{"compound": "Br6NaRbTe", "space_group": "#149", "method": "r2SCAN+rVV10", "CBM effective mass [m₀]": 1.60}
{"compound": "potassium beryllium protactinium oxide (K3Be2PaO6)", "space_group": "#164", "method": "DFT (r2SCAN)", "CBM effective mass [m₀]": 6.50}
{"compound": "BaGe3K4O9", "space_group": "#5", "method": "DFT (r2SCAN)", "CBM effective mass [m₀]": 0.47}
{"compound": "terbium dysprosium silver telluride (TbDyAg2Te4)", "space_group": "#35", "method": "r2SCAN+rVV10", "CBM effective mass [m₀]": 0.50}
{"compound": "GeLa2O8W", "space_group": "#82", "method": "DFT (r2SCAN)", "CBM effective mass [m₀]": 3.00}
{"compound": "BrI2La", "space_group": "#63", "method": "r2SCAN+rVV10", "CBM effective mass [m₀]": 1.90}
{"compound": "Sr2CoMoO6", "space_group": "P-1", "method": "r2SCAN+U", "CBM effective mass [m₀]": 2.90}
{"compound": "FHoSe", "space_group": "#62", "method": "DFT (r2SCAN)", "CBM effective mass [m₀]": 1.50}
{"compound": "sodium ruthenium bromide (Na3RuBr7)", "space_group": "#8", "method": "r2SCAN+rVV10", "CBM effective mass [m₀]": 4.20}
{"compound": "IrPSb", "space_group": "#14", "method": "DFT (r2SCAN)", "CBM effective mass [m₀]": 1.40}
{"compound": "sodium thallium bromide (Na2Tl3Br5)", "space_group": "#12", "method": "r2SCAN+rVV10", "CBM effective mass [m₀]": 0.46}
{"compound": "C12H19BO4", "space_group": "P-1", "method": "r2SCAN+rVV10", "CBM effective mass [m₀]": 13.00}
{"compound": "KPb", "space_group": "I41/acd", "method": "DFT (r2SCAN)", "CBM effective mass [m₀]": 0.35}
{"compound": "sodium indium bromide (Na6InBr8)", "space_group": "#225", "method": "r2SCAN+rVV10", "CBM effective mass [m₀]": 1.00}
{"compound": "HRb2SbSn", "space_group": "#11", "method": "r2SCAN+rVV10", "CBM effective mass [m₀]": 0.21}
{"compound": "yttrium neptunium nitride (Y2NpN4)", "space_group": "#55", "method": "DFT (r2SCAN)", "CBM effective mass [m₀]": 1.30}
{"compound": "C7H7CuINO", "space_group": "P212121", "method": "r2SCAN+rVV10", "CBM effective mass [m₀]": 11.00}
{"compound": "Cs2PtO2", "space_group": "I4/mmm", "method": "r2SCAN+rVV10", "CBM effective mass [m₀]": 44.00}
{"compound": "C12H9ClMnN8", "space_group": "P-1", "method": "r2SCAN+rVV10", "CBM effective mass [m₀]": 9.30}
{"compound": "AgO4PZn", "space_group": "#82", "method": "DFT (r2SCAN)", "CBM effective mass [m₀]": 0.45}
{"compound": "Rb3Tl3PbCl8", "space_group": "R-3m", "method": "r2SCAN+rVV10", "CBM effective mass [m₀]": 0.58}
{"compound": "Cl2F2In2Zn", "space_group": "#12", "method": "r2SCAN+rVV10", "CBM effective mass [m₀]": 0.60}
{"compound": "Ba2Ge2Te5", "space_group": "#33", "method": "r2SCAN+rVV10", "CBM effective mass [m₀]": 0.49}
{"compound": "YBi2NiO6", "space_group": "R3", "method": "r2SCAN+U", "CBM effective mass [m₀]": 16.00}